DFT results

r2SCAN predicts that WMoSe4 (Cmm2, no. 35) (remark: signs depend on the cell's orientation) has a second-order non-linear optical coefficient d31 of 10.5 pm/V, a second-order non-linear optical coefficient d33 of -6.88 pm/V and a second-order non-linear optical coefficient d32 of -2.44 pm/V.

r²SCAN+U gives Ni3PtO2(BO3)2 (C2/m, no. 12) (at 600 K) a v_median of heat carriers along the axis of largest κ of 2.5 km/s and a median phonon lifetime (heat-carrying modes, κ_max direction) of 6.4 ps.

r²SCAN with spin–orbit coupling gives electrons in C2H3KN8O2 (P-1) a maximum PF/τ at 300 K of 7.4 ×10¹⁰ W/(m K² s), a maximum PF/τ at 600 K of 8.5 ×10¹⁰ W/(m K² s) and a maximum PF/τ at 900 K of 7.7 ×10¹⁰ W/(m K² s).

r2SCAN gives InTa7O19 (P-6c2) a formation enthalpy of -3.0 eV/atom.

r²SCAN+rVV10 gives Sr3AlP3 (Cmce, no. 64) (at 600 K) a cubic-to-harmonic force ratio in percent at classical thermal displacements of 26, a 100 × τ_4ph⁻¹/τ_total⁻¹ for heat-carrying modes of 10 and a percentage of lattice thermal conductivity from wave-like tunnelling of 20.

r2SCAN gives Sr3B2N4 (Pm-3m) a closest B–N contact distance of 1.34 Å and a closest Sr–N contact distance of 2.48 Å.

r2SCAN predicts that Ta2NiRuSn2 (I-42d) has a u_rms,∥c(Sn, 298 K) of 0.063 Å and a square root of the mean-square displacement (MSD) of Sn along an axis normal to c at 298 K of 0.063 Å.

r2SCAN predicts that cubic perovskite CsMgF3 has a phonon cutoff frequency of 436 cm^-1, a frequency of the uppermost LO branch as q → 0 of 436 cm^-1, a mean phonon frequency of 226 cm^-1, a Debye characteristic temperature from the first moment of the phonon spectrum of 434 K, a maximum phonon gap of 39 cm^-1 and a zero-point energy correction of 42.0 meV/atom.

r2SCAN predicts that Ba2CaMgAl2F14 (C2/c, no. 15) (at 300 K) has a lattice thermal conductivity κ_L in the a direction of 1.4 W m⁻¹ K⁻¹, a b-direction phonon thermal conductivity k_ph of 1.8 W m⁻¹ K⁻¹ and a κ_lat (c axis) of 1.4 W m⁻¹ K⁻¹.

r²SCAN+rVV10 gives Sr3In2P4 (Pnnm, no. 58) a √⟨u²⟩ per Cartesian component for Sr at 0 K of 0.044 Å, a √⟨u²⟩ per Cartesian component for In at 0 K of 0.039 Å and a √⟨u²⟩ per Cartesian component for P at 0 K of 0.052 Å.

r2SCAN predicts that Cu2In2Se3S (C2, no. 5) (remark: may be too low, without LO-TO splitting) has a phonon cutoff frequency of 302 cm^-1.

r²SCAN+rVV10 predicts that LiOH·H2O (C2/m) has a closest O–H contact distance of 0.97 Å and a closest Li–O contact distance of 1.95 Å.

r2SCAN predicts that CaYO(BO3) (Pnma) has a constant-volume specific heat (Cv, 298 K) of 0.597 J/(g K).

r²SCAN+rVV10 predicts that LaHICl (P6_3mc, no. 186) (at 300 K) has a 50% thermal conductivity accumulation frequency at 100 nm grain size of 58 cm^-1 and a 90% thermal conductivity accumulation frequency at 100 nm grain size of 129 cm^-1.

r²SCAN with spin–orbit coupling gives p-type transport in AgMg2GaS4 (I-42m, no. 121) a S (600 K, doping 1e+18 cm⁻³) of 800 μV/K, a S (600 K, doping 1e+19 cm⁻³) of 602 μV/K, a S (600 K, doping 1e+20 cm⁻³) of 404 μV/K and a S (600 K, doping 1e+21 cm⁻³) of 209 μV/K.

r²SCAN with spin–orbit coupling gives electrons in Li2UO4 (Pnma) (remark: The electrons are so heavy that they may hop rather than move in bands, which the calculation assumes) a S (600 K, doping 1e+18 cm⁻³) of -849 μV/K, a S (600 K, doping 1e+19 cm⁻³) of -651 μV/K, a S (600 K, doping 1e+20 cm⁻³) of -452 μV/K and a S (600 K, doping 1e+21 cm⁻³) of -251 μV/K.

r2SCAN gives Al2CO (Pna2_1, no. 33) a mean onsite force constant of the aluminum atoms of 287 N/m, a mean onsite force constant of the carbon atoms of 375 N/m and a mean onsite force constant of the oxygen atoms of 195 N/m.

r2SCAN predicts that AgScHfS4 (Imma, no. 74) has a V/N of 22 A^3/atom.

r²SCAN with spin–orbit coupling gives Hg2CdS3 (Cc, no. 9) (remark: The undoped crystal's own electrons and holes change the coefficient by 10 μV/K or more up to 10¹⁹ per cm³ at 600 K and up to 10¹⁹ at 900 K, and the second set's often at heavier doping and lower temperature too. Those values, of which some even have their sign reversed, hang on the gap, and on giving electrons and holes the same relaxation time. r2SCAN usually makes a gap too narrow. HSE06 gives these bands a gap of 0.94 eV) a Seebeck coefficient at zero doping and T = 300 K of -459 μV/K, a Seebeck coefficient at zero doping and T = 600 K of -206 μV/K and a Seebeck coefficient at zero doping and T = 900 K of -132 μV/K.

r²SCAN with spin–orbit coupling gives electron transport in TlTbS2 (R-3m, no. 166) a S (300 K, doping 1e+18 cm⁻³) of -639 μV/K, a S (300 K, doping 1e+19 cm⁻³) of -441 μV/K, a S (300 K, doping 1e+20 cm⁻³) of -245 μV/K and a S (300 K, doping 1e+21 cm⁻³) of -81 μV/K.

r2SCAN predicts that spinel ZnIn2S4 has a hole effective mass in the Fröhlich model of 1.5 mₑ and an electron effective mass in the Fröhlich model of 0.15 mₑ.

r²SCAN+rVV10 and r²SCAN gives Ag3TaSe2S2 (Cmm2) a position of the strongest Raman peak of 241 cm^-1, a Raman peak area percent (strongest line) of 17, an absolute Raman scattering efficiency of the strongest line of 390 ×10⁻⁹ per cm per sr, a Raman efficiency summed over all modes of 2400 ×10⁻⁹ per cm per sr and an average electronic dielectric constant of 4.89.

r²SCAN with spin–orbit coupling gives p-type transport in K3Nb3O6(BO3)2 (P31m, no. 157) (remark: The holes are so heavy that they may hop rather than move in bands, which the calculation assumes) a S (300 K, doping 1e+18 cm⁻³) of 791 μV/K, a S (300 K, doping 1e+19 cm⁻³) of 593 μV/K, a S (300 K, doping 1e+20 cm⁻³) of 396 μV/K and a S (300 K, doping 1e+21 cm⁻³) of 210 μV/K.

r²SCAN+rVV10 and HSE06 predicts that C22H24CuN4O4 (P-1, no. 2) has an ε(0) of 3.